Calculated properties

tetragonal calcium chloride, In dopant on a Ca site, 1 of 8 replaced by DFT (PBEsol) -> substitutional energy 4.97 eV
CsCl-type VRu, Al dopant on a vanadium site, 1 of 16 replaced by DFT (PBEsol) -> substitutional energy -1.75 eV